Ca2Sb2O7 in C2/m; AM05; hole effective mass (harmonic mean over directions): 2.311 m0
PoAlGaSe4 in I-4; GGA-PBEsol; hole effective mass (harmonic mean over directions): 0.684 m0; modulus of rigidity (Hill average): 20.47 GPa; isotropic Young's modulus in the Voigt–Reuss–Hill (VRH) scheme: 47.02 GPa; elastic modulus C11: 48.76 GPa; elastic modulus C12: -4.81 GPa
GeSSe in I2_12_12_1; r²SCAN (remark: doubtful); hole effective mass (harmonic mean over directions): 1.309 m0
InScNa2Br6 in R3; r²SCAN; hole effective mass (harmonic mean over directions): 2.622 m0
NbGaO4 in Cmcm; rMGGAC; hole effective mass (harmonic mean over directions): 1.336 m0
Tl2CaI4 in C2/m; LDA; hole effective mass (harmonic mean over directions): 0.484 m0
Ca4RbKCs2Sb4 in I4mm; LDA; hole effective mass (harmonic mean over directions): 0.760 m0; modulus of rigidity (Hill average): 9.25 GPa; isotropic Young's modulus in the Voigt–Reuss–Hill (VRH) scheme: 24.28 GPa; highest Γ-point phonon frequency of the simulation cell: 228.8 cm-1; ΔH_mix relative to CsRbCa2Sb2 (P4mm) and CsKCa2Sb2 (P4mm): 0.089 meV/atom; Poisson's ratio (Hill): 0.313
Zn2HgSe3 in C2; TASK; hole effective mass (harmonic mean over directions): 0.506 m0
Cs2TeS2 in Cmc2_1; GGA-PBEsol; hole effective mass (harmonic mean over directions): 1.339 m0; modulus of rigidity (Hill average): 9.71 GPa; isotropic Young's modulus in the Voigt–Reuss–Hill (VRH) scheme: 24.19 GPa; highest Γ-point phonon frequency of the simulation cell: 324.5 cm-1; Poisson's ratio (Hill): 0.245; longitudinal acoustic velocity (polycrystalline average): 2.542 km/s
LiRbO2 in P6_3/mmc; r²SCAN-L; hole effective mass (harmonic mean over directions): 1.799 m0
Li2GeSe3 in Cc; GGA-PBEsol; hole effective mass (harmonic mean over directions): 0.532 m0; modulus of rigidity (Hill average): 11.04 GPa; isotropic Young's modulus in the Voigt–Reuss–Hill (VRH) scheme: 29.41 GPa; Poisson's ratio (Hill): 0.331; longitudinal acoustic velocity (polycrystalline average): 3.372 km/s
AgMgCsTe2 in I-4m2; r²SCAN; hole effective mass (harmonic mean over directions): 0.531 m0
Cs5CuSb2 in R-3m; GGA-PBEsol; hole effective mass (harmonic mean over directions): 0.760 m0; modulus of rigidity (Hill average): 5.06 GPa; isotropic Young's modulus in the Voigt–Reuss–Hill (VRH) scheme: 13.58 GPa; elastic modulus C11: 26.46 GPa; elastic modulus C12: 11.55 GPa; elastic modulus C13: 4.46 GPa
Al2Si2TeS in P2/m; r²SCAN+rVV10; hole effective mass (harmonic mean over directions): 0.428 m0; highest Γ-point phonon frequency of the simulation cell: 499.8 cm-1; ΔH_mix relative to AlSiTe (R-3m) and AlSiS (R-3m): 1.902 meV/atom
GaRb2H5 in I4mm; GGA-PBEsol; hole effective mass (harmonic mean over directions): 0.906 m0
In3LiSb2Te2 in P-4m2; r²SCAN+SOC; hole effective mass (harmonic mean over directions): 0.107 m0